DFT results

Crystal  Space group  System  Method  E<sub>onset</sub> (α = 10 μm⁻¹) [eV]  R at 589 nm [%]  RI at 589 nm  Im(ñ) at 589 nm  RI at 193 nm  Im(ñ) at 193 nm
Li2Ge2Se3  C2/m  -  HSE06  2.108  36.43  3.988  0.462  1.789  1.783
Ag<sub>2</sub>HfSeO<sub>6</sub>  R3  -  HSE06  4.030  11.36  2.017  0.009  2.124  0.438
AuC<sub>6</sub>F<sub>5</sub>  Cmcm  -  rev-vdW-DF2  2.449  16.78  2.388  0.000  1.463  0.651
Ir<sub>8</sub>Te<sub>5</sub>S<sub>7</sub>  P1  +2.4% biaxial strain in the (001) plane  PBE0-1/3  2.119  44.29  4.940  0.431  2.059  2.258
Aurivillius-phase barium bismuth niobate  -  -  rev-vdW-DF2  3.101  23.03  2.845  0.008  1.794  1.317
Sr<sub>4</sub>GeSeBr<sub>2</sub>  P2/m  on the lattice of Sr4GeSeI2  r²SCAN  1.671  24.11  2.607  0.856  1.789  0.976
In<sub>4</sub>AlP<sub>4</sub>Sb  Imm2  -  MGGAC  2.921  27.68  3.213  0.141  1.517  2.488
CuAsN<sub>2</sub>  Fdd2  I-42d order  Hartree-Fock  10.13  10.55  1.962  0.000  2.093  0.000